Computed values

According to ωB97M-V//ωB97X-D3(BJ), the unimolecular decomposition of the isolated, weakly bound SiF3(SH)⁻ complex to SiF3⁻ and SH (remark: not checked against measurements) has a dissociation energy at 0 K of 1.67 eV.

According to r2SCAN on HSE06 geometries, the complex formed by a vacancy on the Zn sublattice and a Sn substitutional on Zn (V_Zn–Sn_Zn) in wurtzite ZnO (charge +2, spin 1, about Cs symmetry, nucleus: Sn with 5 O at 1.93 to 2.33 Å, part of the defect, 4.42 Å from the atom with the most spin) has a net spin on the atom (in its Voronoi cell) of -0.001 electrons.